{"formula": "SiMe2(NMe2)2 adsorbed on bare Si0.5Ge0.5(100), with buckled dimers (p(2×2))", "case": "coverage 0.82 per nm², reacted: split into SiC4H12N (on Ge and Si) and C2H6N (on Si), 1 Si-N bond opened", "xc": "r2SCAN+rVV10", "remark": "this method missed its lab check; one random arrangement of the alloy; other products may be lower", "reactive adsorption energy from the gas (negative if exothermic) [eV]": -2.73}